Simulation summary

GaSiTe$_{3}$ [P$\bar{3}$1m], conduction electrons by r2SCAN with spin–orbit coupling (remark: The undoped crystal's own electrons and holes change the coefficient by 10 μV/K or more up to 10¹⁸ per cm³ at 300 K, up to 10¹⁹ at 600 K and up to 10²⁰ at 900 K, and the second set's often at heavier doping and lower temperature too. Those values hang on the gap, and on giving electrons and holes the same relaxation time. r2SCAN usually makes a gap too narrow. HSE06 gives these bands a gap of 0.42 eV) → max. power factor/τ (T = 300 K) 9.9 ×10¹⁰ W/(m K² s), max. power factor/τ (T = 600 K) 28 ×10¹⁰ W/(m K² s), max. power factor/τ (T = 900 K) 46 ×10¹⁰ W/(m K² s)